Computed values

Task: estimate the r²SCAN ΔSCF on r²SCAN+rVV10 geometries result for a C atom (in C5H7O2; bonded to O and 2 C; one of 2 alike) of reacted acetylacetone (enol) (split into C5H7O2 (on Al) and H (on O)) on bare α-Al2O3(0001) (coverage 0.73 per nm²) (remark: not checked against measurements; other products may be lower).
Answer: initial-state part of the C 1s shift (relative to C bonded to O and 2 C in gaseous Hacac, C-O 1.25 Å, C-C 1.43 to 1.50 Å) 0.90 eV

Task: estimate the r²SCAN ΔSCF on r²SCAN+rVV10 geometries result for a C atom (bonded to O and Co, and to N of the surface; one of 2 alike) of intact adsorbed dicobalt hexacarbonyl tert-butylacetylene on adsorbate-free β-Si$_{3}$N$_{4}$(0001) (adsorbed at a surface density of 0.67 × 10¹⁴ per cm²) (remark: not checked against measurements; the surface is metastable, as it has a lower form; partly dissociated, with a bond stretched by over 18%; at best metastable, as a reacted form is lower; a bond of the surface opens).
Answer: initial-state part of the C 1s shift (relative to C bonded to O and Co in gaseous CCTBA, a mean over 6 such atoms) 0.82 eV

Task: estimate the r²SCAN ΔSCF on r²SCAN+rVV10 geometries result for a C atom (in C5H7O2; bonded to O and 2 C; one of 2 alike) of reacted acetylacetone (enol) (split into C5H7O2 (on Hf) and H (on O)) on bare m-HfO$_{2}$(001) surface (adsorbed at a surface density of 0.95 × 10¹⁴ per cm²) (remark: not checked against measurements; the surface is metastable, as it has a lower form; other products may be lower).
Answer: initial-state part of the C 1s shift (relative to C bonded to O and 2 C in gaseous Hacac, C-O 1.25 Å, C-C 1.43 to 1.50 Å) 1.76 eV

Task: estimate the PBEsol ΔSCF on HSE06 geometries result for a C atom (bonded to 2 H at 1.08 to 1.09 Å and 2 Si at 1.95 to 1.98 Å; bonded to the added H; 0.7 Å into the amorphous SiO2 from the interface at the Si face (0001) of 4H-SiC) at interstitial H (charge 0; spin moment 1 μB; 1.2 Å into the amorphous SiO2 from the interface at the Si face (0001) of 4H-SiC) in a stack of 4H-SiC with SiO$_{2}$ films on its polar faces (remark: atoms' shifts narrowly missed their lab check; one small model of the interface).
Answer: initial-state C 1s binding energy shift relative to the same atom in the defect-free structure -0.71 eV and final-state term of ΔE$_{B}$(C 1s) relative to the same atom in the defect-free model 0.52 eV